harmonic transition-state theory on optB88-vdW//rev-vdW-DF2 gives the reaction CH3OH* → CH3* + OH* on Mo(110) precovered with 2.3 acac per nm² (1.75 nm² cell, acac: acetylacetonate) (remark: the same calculation in rev-vdW-DF2 missed its lab check on clean surfaces' barriers; the layer has a lower arrangement that the search missed; the barrier may be too low, as DFT didn't follow the whole path) a base-10 logarithm of the forward reaction rate constant in s⁻¹ at 200 °C of 3.2, a base-10 logarithm of the forward reaction rate constant in s⁻¹ at 300 °C of 5.2, a base-10 logarithm of the forward reaction rate constant in s⁻¹ at 400 °C of 6.6 and a log10 of the unblocked reaction probability per gas-surface encounter at 300 °C (no blocking by the layer) of -5.1.
harmonic transition-state theory on optB88-vdW//rev-vdW-DF2 gives C–SiH2 bond scission in cyclo[CH(SiH2)CHCHCHCH]* giving (Cp)* + SiH2* on Mo/Si-terminated tetragonal MoSi2(110) (remark: the same calculation in rev-vdW-DF2 missed its lab check on barriers) a base-10 logarithm of the forward reaction rate constant in s⁻¹ at 200 °C of 6.9, a base-10 logarithm of the forward reaction rate constant in s⁻¹ at 300 °C of 8.1, a base-10 logarithm of the forward reaction rate constant in s⁻¹ at 400 °C of 9.0 and a log10 of the reverse rate constant in s⁻¹ at 300 °C, per site at unit coverages of 8.5.